First-principles data

RbK₂PtO₄ (I4̄m2), (100) slab, 6.3 Å film
functional: r2SCAN
mean distance to the closest neighbouring atom: 2.170 Å
z_max − z_min of the slab's atomic positions: 4.842 Å
minimum atomic pair distance r_min: 1.849 Å

LiAlSi₂O₆ (C222), S_O defect (3-fold site), 1 in 18
functional: SCAN
remark: doubtful: it includes the strain energy of another functional's geometry
ΔE_sub: 4.14 eV

LaRuGe (P4/nmm), (100) slab, 17.2 Å film
functional: r2SCAN+SOC
electron work function: 3.18 eV

TiMnFeAl (F4̄3m)
functional: MACE-MPA-0 (machine-learned potential)
remark: without LO-TO splitting
maximum zone-center phonon frequency (no LO-TO splitting): 306 1/cm

MnCo₅Zn₂ (I4/mmm)
functional: r2SCAN
c13: 135.1 GPa
c33: 193.9 GPa
c44: 134.1 GPa
highest spin magnetic moment among all atomic sites: 3.153 μB
Poisson's ratio (Hill): 0.277
speed of sound (longitudinal, polycrystalline): 5.614 km/s

β-UCdO₄, U_Cd⁰ defect, 24-atom cell
functional: LDA+U
remark: doubtful
calculated largest energy gap near the Fermi level: 1.129 eV

W₄Mo₃C₇ (P6̄m2), Hf_W defect (site 2 of 2), 8.33% Hf
functional: WC
electronic density of states near the Fermi level (within about 0.4 eV): 0.252 states/eV per atom

ordered ZnS₀.₈Se₀.₂ (I4̄m2), (100) slab, 7.7 Å film
functional: vdW-DF2
electron affinity (EA): 4.15 eV

indium monophosphide, Er on the In site, 1 in 16
functional: r2SCAN
calculated energy separation between the highest filled and lowest empty states: 0.000 eV

AuAg₅ (P4/mmm), (110) slab, 6.1 Å film
functional: r2SCAN+SOC
remark: doubtful: it includes the strain energy of another functional's geometry
E_surf: 1.06 J/m^2

Zr₃N₄ (trizirconium tetranitride) (R3̄m), C_N defect (3-fold site), 1 in 28
functional: r2SCAN
ΔE_sub: 3.21 eV

chalcopyrite copper gallium disulfide (I4̄2d), Zn_Ga defect, 1 in 8
functional: mBEEF
remark: doubtful: it includes the strain energy of another functional's geometry
ΔE_sub: 0.39 eV

Ag2CuIn4 (C2/m), (001) surface, 10.5 Å film
functional: HSE06
remark: doubtful: it includes the strain energy of another functional's geometry
E_surf: 0.63 J/m^2

PdNiSn (P6̄2m)
functional: PBEsol
average volume per atom: 15.3 Å³ per atom

Al5N4As (Cm)
functional: PBEsol
electronic density of states near the Fermi level (within about 0.4 eV): 0.089 states/eV per atom

CePdIn₄ (Cmcm), (110) slab, 4.4 Å film
functional: BEEF-vdW
electron work function: 3.95 eV

ordered In₀.₁₂₅Ga₀.₈₇₅As₀.₃₇₅Sb₀.₆₂₅ (Pm), V_Sb⁰ defect (site 2 of 5), 32-atom cell, from the pure elements
functional: PBEsol
formation energy E_f: 1.83 eV

Fe₆CoPtNi₄ (Cm), V_Fe⁰ defect (site 6 of 6), 36-atom cell
functional: PBEsol
electronic density of states near the Fermi level (within about 0.4 eV): 0.999 states/eV per atom
spin polarization near the Fermi level: -30.47 %
M_tot per cell: 57.3 μB
highest spin magnetic moment among all atomic sites: 2.798 μB

Mg2AgGaSe4 (I-42m)
functional: r2SCAN+rVV10
average volume per atom: 25.2 Å³ per atom

MgSc₃In₂, thin film exposing the (110) face, about 8 Å thick, with Ga for the outermost In
functional: HSEsol
electron work function: 3.83 eV

ScNbGe, thin film exposing the (001) face, about 7 Å thick (on the ordered crystal's own axes), with Sb for the outermost Sc
functional: BLYP
remark: doubtful
electronic density of states near the Fermi level (within about 0.2 eV): 0.441 states/eV per atom

In₇N₂P₃As₂ (P1), O_P defect (site 1 of 3), 1 in 6
functional: HSE06
calculated energy separation between the highest filled and lowest empty states: 0.000 eV

Y5LuRu4Ni2 (I4/mmm)
functional: vdW-DF2
remark: doubtful: it includes the strain energy of another functional's geometry
formation energy: -0.49 eV atom⁻¹

LaY4Se5 (R-3m), (11-20) surface, 6.1 Å film
functional: r2SCAN
mean distance to the closest neighbouring atom: 2.826 Å
z_max − z_min of the slab's atomic positions: 4.316 Å
minimum atomic pair distance r_min: 2.736 Å